DFT results

Ti2Ni9In (space group P4/mmm)
functional: r2SCAN
bulk modulus: 199 GPa

Cs2LiAgF4 (space group I-4)
functional: r2SCAN shifted to the HSE06 gap
refractive index at long wavelengths: 1.56
electronic permittivity: 2.45
refractive index at 589 nm: 1.58
birefringence at long wavelengths: 0.012
birefringence at 589 nm: 0.013
Abbe number: 63

Ca1 La1 Pd1 Si3 (space group No. 69)
functional: r2SCAN
bulk modulus: 87 GPa

Cs3AmF7 (space group Cm)
functional: r2SCAN
electrons per atom (filled shells, Cs 5p): 5.9
band centre from the valence band top (filled shells, Cs 5p): -6.06 eV
electrons per atom (filled shells, Am 6d): 1.1
band centre from the valence band top (filled shells, Am 6d): -3.36 eV
electrons per atom (filled shells, Am 5f): 5.7
band centre from the valence band top (filled shells, Am 5f): -0.92 eV

Au1 Ba4 Rh1 Zn2 (space group No. 187)
functional: r2SCAN+rVV10
resistivity times mean free path along worst axis: 45.0 ×10⁻¹⁶ Ω m²

Au2 In2 Pd1 (space group No. 166)
functional: r2SCAN
states at Fermi level with spin-orbit coupling: 0.26 per eV per atom

Ce2 Ge4 Ir1 Pd1 (space group No. 38)
functional: r2SCAN
plasma frequency: 2.96 eV
rms Fermi velocity: 3.32 ×10⁵ m/s
resistivity times mean free path: 20.5 ×10⁻¹⁶ Ω m²
lowest plasma frequency: 1.81 eV
highest plasma frequency: 3.69 eV
resistivity times mean free path along best axis: 13.3 ×10⁻¹⁶ Ω m²

Bi2 Pt2 Sr1 (space group No. 11)
functional: r2SCAN+rVV10
volume: 25 Å³ per atom

I1 Ni1 Th1 (space group No. 12)
functional: r2SCAN+rVV10
field gradient Vzz (Ni): 9.07 ×10²¹ V/m²
field gradient's asymmetry (Ni): 0.25
quadrupole coupling size (Ni): 35.5 MHz
highest NQR line (Ni): 18.0 MHz
field gradient Vzz (Th): -16.1 ×10²¹ V/m²
field gradient's asymmetry (Th): 0.68

SrMg6Zn2 (space group P4/mmm)
functional: r2SCAN
plasma frequency: 6.32 eV
rms Fermi velocity: 8.86 ×10⁵ m/s
resistivity times mean free path: 11.4 ×10⁻¹⁶ Ω m²
lowest plasma frequency: 6.08 eV
highest plasma frequency: 6.45 eV
resistivity times mean free path along best axis: 10.8 ×10⁻¹⁶ Ω m²

Co1 Gd2 Sn4 (space group No. 38)
functional: r2SCAN
resistivity times mean free path along worst axis: 56.0 ×10⁻¹⁶ Ω m²

Mg6 Sn1 Zn1 (space group No. 38)
functional: r2SCAN
field gradient Vzz (Zn): 2.55 ×10²¹ V/m²
field gradient's asymmetry (Zn): 0.16
quadrupole coupling size (Zn): 7.53 MHz
highest NQR line (Zn): 2.25 MHz
field gradient Vzz (Sn): 4.60 ×10²¹ V/m²
field gradient's asymmetry (Sn): 0.42